Calculated properties

Calculations on orthorhombic WMo₃S₈ in Imm2 with LDA yield an E_form of -1.25 eV/atom.
Calculations on rhombohedral Bi₂Te₃ in R-3m (+1.5% (0001) biaxial strain, out-of-plane dimension fixed) with PBE+D3(BJ) (remark: doubtful: the gap is so narrow that the bands may be inverted) yield an average electron effective mass of 0.08 m_e. When unstrained Bi2Te3 (tetradymite, R-3m) is measured, the electron mass is 0.58 m_e (density-of-states).